DFT results

orthorhombic CaRhSn2 (001) surface (Cmcm), t_film = 7.5 Å; r2SCAN; work function 4.01 eV
1T-palladium ditelluride, Pd-site Ni (NiPd), substitution level 1/9; HISS; density of states within about 0.4 eV of the Fermi level 0.337 states/eV per atom